Calculated properties

tetragonal strontium copper phosphide (Sr₂Cu₆P₅) (space group I4/mmm) (r²SCAN geometry) was studied in LAK + Boltzmann transport with a constant mean free path (remark: the same calculation in r2SCAN missed its lab check), where its apparent carrier conc. n_Hall at 295 K (from magnitude of avg. R_H) equals 0.417 ×10²² cm⁻³ and its μ_H(295 K) per nm of mean free path equals 4.44 cm2/V·s.